| compound | space group | system | theory | remark | result |
|---|---|---|---|---|---|
| CoAu2CuSn4 | P3m1 | - | r2SCAN+rVV10 | doubtful: it includes the strain energy of another functional's geometry | ΔH_f -0.06 eV atom⁻¹ |
| Hg1 K4 P2 | R-3m, #166 | (11-20) surface, 5.6 Å slab | PET-OMat-S (machine-learned potential) | - | surface energy σ 0.21 J m⁻² |
| Ge1 La4 P1 Te2 | P2/m, #10 | Br(P), on 1 of 4 sublattice sites | SG4 | doubtful: it includes the strain energy of another functional's geometry | substitutional energy -0.07 eV |
| I1 O6 Pt1 Rb1 | P312, #149 | Oᵢ (q = 0), supercell of 27 atoms | hybrid DFT (HSE06) | - | calculated widest band gap in the vicinity of the Fermi level 3.563 eV; calculated energy separation between the highest filled and lowest empty states 3.563 eV |